Computed values

When the C–Zn complex (C_Si–Zn_Si) in elemental silicon (charge -2, C3v symmetry) is calculated with HSE06 at r2SCAN's lattice, the mean C–Si distance over 3 neighbors of the defect C atom in a 64-site cell with one k-point is 1.940 Å.